DFT results

At the optB88-vdW level, Bi2Se4Zn [R3m, rhombohedral] shows a cell volume per atom of 30.7 Å³ per atom.